First-principles data

* ScLuTa$_{2}$O$_{8}$ [P2], +3% strain applied along the [001] axis: PET-OMat-S (machine-learned potential) strain energy per atom 7.249 meV atom⁻¹, uniaxial tensile stress (negative in compression) 6.333 GPa
* Cu2O [Pn-3m]: r2SCAN K$_{0}$ 130 GPa; vs experiment: bulk modulus 111.96 GPa (Cu2O type, adiabatic, Hill average from single-crystal elastic constants, ultrasonic pulse)
* RbAu$_{3}$O$_{2}$ [P-3m1]: LDA electron effective mass m* 1.26 m₀
* Si$_{3}$GeSn$_{2}$ [I-4m2]: GW (G₀W₀@PBE) theoretical VBM–CBM gap 0.77 eV
* Rb$_{2}$TaNbO$_{6}$ [Pmm2]: LDA theoretical E$_{g}$^dir 2.420 eV
* dibismuth tritelluride [R-3m], under biaxial strain of +2% in the (0001) plane: HSE06@PBE theoretical E$_{g}$^dir 0.421 eV; vs experiment: unstrained Bi2Te3 (R-3m): smallest direct gap 0.18 eV
* WSSe, nanosheet, in-plane ε$_{xx}$ = ε$_{yy}$ = -0.8%: HSE06@PBE (remark: doubtful) electron affinity 3.64 eV
* L21 MnRh$_{2}$Sn: revPBE theoretical VBM–CBM gap 0.00 eV
* MgZn$_{2}$S$_{3}$ [P3m1]: MACE-MPA-0+D3(BJ) (machine-learned potential) volume 20.5 Å^3/atom
* TaTi2N3 [R32]: rSCAN DOS within ~0.2 eV of E$_{F}$ 0.743 states/eV per atom
* In4AlGaAs2Sb4 [Cm], -1% biaxial strain in the (010) plane: PBEsol maximum first-shell Al–neighbour separation r$_{max}$ 2.657 Å, out-of-plane strain ε$_{⊥}$ for the (010) orientation 0.703 %
* K$_{2}$ClBr [Cm]: SevenNet-0+D3(BJ) (machine-learned potential) E$_{form}$ -2.08 eV/atom
* GaAl$_{3}$P$_{2}$As$_{2}$ [Pm], +2% equibiaxial strain in (001), other strain components zero: HSE06 theoretical VBM–CBM gap 2.16 eV
* W$_{2}$MoN$_{3}$ [R3], under biaxial strain of +0.8% in the (0001) plane: PBEsol out-of-plane strain ε$_{⊥}$ for the (0001) orientation -0.620 %
* GeSiO4 [P-421m], +1% biaxial strain in the (001) plane: PBEsol theoretical E$_{g}$^dir 2.853 eV
* Al$_{2}$AsSb [R3m], uniaxial [11-20] strain of +3%, laterally clamped: PBE (remark: without LO-TO splitting) highest Γ-point phonon frequency 337 1/cm
* Cu$_{2}$In$_{2}$S$_{3}$Se [C2]: PET-OMAD-S+D3(BJ) (machine-learned potential) K$_{0}$ 76 GPa
* hafnium zirconate [P-4m2], -1.5% strain applied along the [001] axis: GW (G₀W₀@PBE) theoretical VBM–CBM gap 5.69 eV
* Cu$_{2}$GaAlO$_{4}$ [P-3m1], under biaxial strain of +2% in the (0001) plane: r2SCAN strain energy per atom 8.351 meV atom⁻¹, mean in-plane stress σ$_{∥}$ (positive = tensile) 6.195 GPa
* Hf2TiN3 [P-3m1]: revPBE DOS within ~0.4 eV of E$_{F}$ 0.345 states/eV per atom
* Ta2NbTe6 [Cm], +0.75% biaxial strain in the (100) plane: rev-vdW-DF2 DOS within ~0.2 eV of E$_{F}$ 0.387 states/eV per atom
* Pt$_{3}$Pb$_{2}$TeS [R3m], under biaxial strain of +1.5% in the (0001) plane: PBE volume 24.2 Å^3/atom
* beta-Fe$_{2}$PO$_{5}$ [I4$_{1}$/amd], under biaxial strain of +1% in the (001) plane: MACE-MPA-0 (machine-learned potential) strain energy per atom 1.621 meV atom⁻¹, mean in-plane stress σ$_{∥}$ (positive = tensile) 2.192 GPa
* vacancy-ordered double perovskite rubidium hexabromostannate(IV), using the K$_{2}$SnBr$_{6}$ cell parameters: HSE06@PBE theoretical VBM–CBM gap 2.13 eV